First-principles data

We ran optB86b-vdW on r²SCAN geometries on a niobium atom occupying a scandium lattice site (NbSc) in ScAl3 in Pm-3m (Δμi ≤ 0 and vacancy E_f ≥ 0 as the only bounds on the rich limits, no limits from other compounds) (remark: not checked against measurements) and found that its defect formation energy of dissolved Nb, Al-rich chemical potentials, bulk Nb reference is -1.12 eV and its defect formation energy of dissolved Nb, Sc-rich chemical potentials, bulk Nb reference is 0.80 eV.